First-principles data

ωB97M-V//ωB97X-D3(BJ) predicts that gaseous Sb(SiMe3)⁺ (rearranged, cation of: (trimethylsilyl)antimony) has a ground-state spin multiplicity of 2.